Simulation summary

Na2ZrSe3 in #12 / r²SCAN+rVV10 / lowest optical phonon frequency at Γ: 65 cm^-1 / maximum phonon frequency ω_max at Γ (with NAC): 263 cm^-1
α-WO3 in #129 / r²SCAN+rVV10 / lowest optical phonon frequency at Γ: -165 cm^-1 / maximum phonon frequency ω_max at Γ (with NAC): 1063 cm^-1